monoclinic La3BiPd4O10 [Pm, No. 6] was studied in r2SCAN meta-GGA, where its average volume per atom equals 14.1 Å3/atom.